DFT results

a-Al<sub>2</sub>SiO<sub>5</sub>, reaction Al-O + H2 → Al-H + H-O of one molecule with one Al-O bond, at one 1.76 Å bond picked as typical, with the attacked Al bonded to 4 O, and the leaving O to 3 Al at angles of 114° and 128° to the bond by PBE0-D3(BJ) on r²SCAN+rVV10 geometries (remark: the same calculation in r2SCAN+rVV10 missed its lab check on reaction energies; a learned potential made the glass; the search is unsure in glasses with a metal; the attacked bond doesn't fully break) => reaction energy (from the free gas and the empty glass, negative if favourable) 1.95 eV
a-In–Ga–Zn–O with cation ratio In:Ga:Zn = 3:1:2, O atom (bonded to 4 In; 2.75 Å from the defect) at an O vacancy (charge +2; the missing O was bonded to 4 In; nearest metals In at 2.3 Å, In at 2.4 Å, In at 2.5 Å, In at 2.6 Å and Ga at 3.5 Å) by LAK on r²SCAN geometries (remark: such values missed their lab check; a learned potential made the glass) => quadrupole coupling C_Q of ¹⁷O -1.81 MHz
Nb(110) + 3.3 O/nm² (adsorbed on the bare surface), 0.92 nm² cell by r²SCAN+rVV10 => mean Bader charge (added O bonded to 3 Nb) -1.25 e, mean O-Nb bond length (added O bonded to 3 Nb) 2.041 Å
pristine iridium (111) substrate, C atom (bonded to 3 H and C; one of 4 alike) of intact adsorbed Hf(NEtMe)4, coverage 0.63 per nm² by PBEsol ΔSCF on r²SCAN+rVV10 geometries (remark: its lab check passed, but had no case like this; the hole is probably overscreened in this small cell; a charge-transfer final state, so the main line may lie higher) => core-level C 1s binding energy (from the Fermi level, calibrated to one measured line) 285.06 eV
ordered In<sub>0.25</sub>Al<sub>0.75</sub>As (P-43m, #215), H-for-As substitution (H<sub>As</sub>), an ordered alloy, with the pure elements as reservoirs by rev-vdW-DF2 with HSE06 band edges (remark: not checked against measurements) => formation energy with Fermi level in mid gap 2.68 eV, most stable charge with Fermi level in mid gap 0.00 e
(0001)-oriented β-Si<sub>3</sub>N<sub>4</sub> with 6.0 NH<sub>2</sub> and 6.0 NH surface species per nm², band of the antisymmetric N-H stretch of weakly hydrogen-bonded NH2 bonded to Hf and Si (one mode per cell) at the reacting site after the step N-H* + HfCl4 → N-HfCl3* + HCl, 1.5 nm² cell by r²SCAN+rVV10 (remark: the product may have lower forms) => mean length of the stretching bonds 1.013 Å, Cartesian force constant between the bond's two atoms (along the bond) 41.1 eV/Å², hydrogen-bond length from H to Cl or N 2.49 Å
NiAl (Pm-3m, #221), pair of substitutional Si on the Al site and off-centre substitutional O on the Ni site, CsCl type structure, 108-site supercell, 3.79 Å apart, on lattice sites 4.75 Å apart, sharing 1 host neighbour, O beside 4 Al and 1 Ni by PBEsol on rescaled r²SCAN geometries (remark: not checked against measurements; may include binding to the vacancy beside O) => binding energy (positive if they attract) 0.053 eV
CHD* on Rh(100), chd: 1,3-cyclohexadiene by optB88-vdW//rev-vdW-DF2 (remark: the same calculation in rev-vdW-DF2 missed its lab check) => adsorption energy (negative if bound) -2.59 eV, formation energy (against CH4(g) and H2(g)) 3.92 eV
rhombohedral LaAlO3 (R-3c), Hf on Al's site next to interstitial H, charge 0, atom: O with 1 Al at 1.85 Å, 1 Hf at 2.07 Å and 3 La at 2.33 to 3.12 Å, 2.1 Å from the defect by r2SCAN => Bader charge of O (ground state) -1.42 e, change in the Bader charge of O (from the perfect crystal) 0.13 e
Pmc21 MgZnO<sub>2</sub> doped with 2.6×10^21 cm^-3 F on O sites (6.25% substitution), ordered alloy, periodic array of neutral dopants, site beside 2 Mg and 2 Zn, at the undoped r2SCAN lattice, site symmetry m, no spin-orbit coupling by TASK on r²SCAN geometries (remark: the same calculation in HSE06 missed its lab check; another form is close in energy, and other methods may prefer it) => rise of the absorption edge (undoped host with as many electrons in rigid bands) 1.508 eV, optical effective mass (undoped host with as many electrons in rigid bands) 0.599 m_e, unscreened plasma energy (undoped host with as many electrons in rigid bands) 2.47 eV
monoclinic ZrO<sub>2</sub>(-111), initially bare, with O replaced by 2 F at 6.8 per nm², recoil ejection of ZrF from the surface, kick along the outward normal to the group ZrF as a whole with ligands that it shared with its neighbours, which has 4 Zr-O, 3 Zr-F and 1 F-Zr bonds to the surface and whose Zr lies 2.95 Å below the highest atom, 1.33 nm² cell at 0 K by r²SCAN molecular dynamics (remark: not checked against measurements) => outward kinetic energy left to the ZrF2O once it has escaped (estimated after a recoil of 14.42 eV) 1.21 eV, outward kinetic energy left to the ZrF2O once it has escaped (estimated after a recoil of 16.89 eV) 3.18 eV, outward kinetic energy left to the ZrF2O once it has escaped (estimated after a recoil of 28.15 eV) 12.71 eV
Cl on O's site in amorphous InGaZnO4 (cooled at 270 K/ps), at an O site originally bonded to Ga at 1.82 Å, In at 2.14 Å, In at 2.32 Å by HISS (remark: a learned potential made the glass; not checked against measurements; one site in one model; includes a lasting rearrangement of the glass) => Fermi level, counted upwards from the conduction band minimum, at which the ion takes two electrons and parts into a neutral O vacancy and a distant ion (charge +1) 0.12 eV